First-principles data

| formula | system | functional | remark | result |
|---|---|---|---|---|
| isolated system of one neutral calcium atom and one neutral technetium atom | lowest-energy state found, classical scattering from the repulsive branch, Tc incident on Ca at rest, as a function of laboratory energy | scalar-relativistic r2SCAN | not checked against measurements | −(1/N)(dE/dx)_n at E = 344 eV 545 eV Å²; −(1/N)(dE/dx)_n at E = 1033 eV 1020 eV Å²; −(1/N)(dE/dx)_n at E = 3443 eV 1860 eV Å²; −(1/N)(dE/dx)_n at E = 10329 eV 2750 eV Å² |
| an isolated pair of neutral Li and Tc atoms | lowest electronic state found, classical scattering by the repulsive part of the potential, Tc striking Li at rest, by laboratory energy | scalar-relativistic r2SCAN | not checked against measurements | −(1/N)(dE/dx)_n at E = 1511 eV 359 eV Å²; −(1/N)(dE/dx)_n at E = 4532 eV 568 eV Å²; −(1/N)(dE/dx)_n at E = 15108 eV 827 eV Å²; −(1/N)(dE/dx)_n at E = 45323 eV 951 eV Å² |
| single gas-phase pair of neutral N atoms | lowest electronic state found, classical scattering by the repulsive part of the potential, N striking N at rest, by laboratory energy | scalar-relativistic r2SCAN | not checked against measurements | −(1/N)(dE/dx)_n at E = 200 eV 110 eV Å²; −(1/N)(dE/dx)_n at E = 600 eV 189 eV Å²; −(1/N)(dE/dx)_n at E = 2000 eV 235 eV Å²; −(1/N)(dE/dx)_n at E = 6000 eV 233 eV Å² |
| isolated system of one neutral calcium atom and one neutral thallium atom | lowest-energy state found, classical scattering from the repulsive branch, Ca incident on Tl at rest, as a function of laboratory energy | scalar-relativistic r2SCAN | not checked against measurements | −(1/N)(dE/dx)_n at E = 120 eV 160 eV Å²; −(1/N)(dE/dx)_n at E = 359 eV 290 eV Å²; −(1/N)(dE/dx)_n at E = 1196 eV 522 eV Å²; −(1/N)(dE/dx)_n at E = 3588 eV 818 eV Å² |
| an isolated pair of neutral N and Na atoms | lowest electronic state found, classical scattering by the repulsive part of the potential, Na striking N at rest, by laboratory energy | scalar-relativistic r2SCAN | not checked against measurements | −(1/N)(dE/dx)_n at E = 264 eV 199 eV Å²; −(1/N)(dE/dx)_n at E = 792 eV 309 eV Å²; −(1/N)(dE/dx)_n at E = 2641 eV 434 eV Å²; −(1/N)(dE/dx)_n at E = 7924 eV 459 eV Å² |
| an isolated pair of neutral Na and Te atoms | lowest electronic state found, classical scattering by the repulsive part of the potential, Te striking Na at rest, by laboratory energy | scalar-relativistic r2SCAN | not checked against measurements; the basis may hold a barely bound electron too tightly | −(1/N)(dE/dx)_n at E = 19651 eV 2620 eV Å² |
| isolated system of one neutral sulfur atom and one neutral bismuth atom | lowest-energy state found, classical scattering from the repulsive branch, Bi incident on S at rest, as a function of laboratory energy | scalar-relativistic r2SCAN | not checked against measurements | −(1/N)(dE/dx)_n at E = 752 eV 809 eV Å²; −(1/N)(dE/dx)_n at E = 2256 eV 1470 eV Å²; −(1/N)(dE/dx)_n at E = 7518 eV 2620 eV Å²; −(1/N)(dE/dx)_n at E = 22555 eV 3960 eV Å² |
| an isolated pair of neutral H and Zn atoms | lowest electronic state found, classical scattering by the repulsive part of the potential, Zn striking H at rest, by laboratory energy | scalar-relativistic r2SCAN | not checked against measurements | −(1/N)(dE/dx)_n at E = 6586 eV 150 eV Å²; −(1/N)(dE/dx)_n at E = 19758 eV 206 eV Å²; −(1/N)(dE/dx)_n at E = 65861 eV 251 eV Å²; −(1/N)(dE/dx)_n at E = 197583 eV 231 eV Å² |
| an isolated pair of neutral H and P atoms | lowest electronic state found, classical scattering by the repulsive part of the potential, P striking H at rest, by laboratory energy | scalar-relativistic r2SCAN | not checked against measurements | −(1/N)(dE/dx)_n at E = 3173 eV 141 eV Å²; −(1/N)(dE/dx)_n at E = 9518 eV 156 eV Å²; −(1/N)(dE/dx)_n at E = 31728 eV 143 eV Å²; −(1/N)(dE/dx)_n at E = 95184 eV 108 eV Å² |
| an isolated pair of neutral Zr and Te atoms | lowest electronic state found, classical scattering by the repulsive part of the potential, Te striking Zr at rest, by laboratory energy | scalar-relativistic r2SCAN | not checked against measurements | −(1/N)(dE/dx)_n at E = 240 eV 657 eV Å²; −(1/N)(dE/dx)_n at E = 720 eV 1220 eV Å²; −(1/N)(dE/dx)_n at E = 2399 eV 2210 eV Å²; −(1/N)(dE/dx)_n at E = 7196 eV 3550 eV Å² |
| isolated system of one neutral iridium atom and one neutral mercury atom | lowest-energy state found, classical scattering from the repulsive branch, Ir incident on Hg at rest, as a function of laboratory energy | scalar-relativistic r2SCAN | not checked against measurements | −(1/N)(dE/dx)_n at E = 196 eV 574 eV Å²; −(1/N)(dE/dx)_n at E = 587 eV 1140 eV Å²; −(1/N)(dE/dx)_n at E = 1958 eV 2260 eV Å²; −(1/N)(dE/dx)_n at E = 5875 eV 3960 eV Å² |
| an isolated pair of neutral Cr and Co atoms | lowest electronic state found, classical scattering by the repulsive part of the potential, Cr striking Co at rest, by laboratory energy | scalar-relativistic r2SCAN | not checked against measurements | −(1/N)(dE/dx)_n at E = 188 eV 272 eV Å²; −(1/N)(dE/dx)_n at E = 565 eV 515 eV Å²; −(1/N)(dE/dx)_n at E = 1882 eV 945 eV Å²; −(1/N)(dE/dx)_n at E = 5647 eV 1490 eV Å² |
| an isolated pair of neutral Sn and Sb atoms | lowest electronic state found, classical scattering by the repulsive part of the potential, Sb striking Sn at rest, by laboratory energy | scalar-relativistic r2SCAN | not checked against measurements | −(1/N)(dE/dx)_n at E = 203 eV 561 eV Å²; −(1/N)(dE/dx)_n at E = 608 eV 1100 eV Å²; −(1/N)(dE/dx)_n at E = 2026 eV 2100 eV Å²; −(1/N)(dE/dx)_n at E = 6077 eV 3400 eV Å² |
| isolated system of one neutral strontium atom and one neutral mercury atom | lowest-energy state found, classical scattering from the repulsive branch, Sr incident on Hg at rest, as a function of laboratory energy | scalar-relativistic r2SCAN | not checked against measurements | −(1/N)(dE/dx)_n at E = 144 eV 330 eV Å²; −(1/N)(dE/dx)_n at E = 431 eV 631 eV Å²; −(1/N)(dE/dx)_n at E = 1437 eV 1210 eV Å²; −(1/N)(dE/dx)_n at E = 4310 eV 1990 eV Å² |
| an isolated pair of neutral Al and Sb atoms | lowest electronic state found, classical scattering by the repulsive part of the potential, Al striking Sb at rest, by laboratory energy | scalar-relativistic r2SCAN | not checked against measurements; the basis may hold a barely bound electron too tightly | −(1/N)(dE/dx)_n at E = 3665 eV 615 eV Å² |
| isolated system of one neutral molybdenum atom and one neutral iodine atom | lowest-energy state found, classical scattering from the repulsive branch, Mo incident on I at rest, as a function of laboratory energy | scalar-relativistic r2SCAN | not checked against measurements | −(1/N)(dE/dx)_n at E = 176 eV 490 eV Å²; −(1/N)(dE/dx)_n at E = 527 eV 919 eV Å²; −(1/N)(dE/dx)_n at E = 1756 eV 1670 eV Å²; −(1/N)(dE/dx)_n at E = 5268 eV 2700 eV Å² |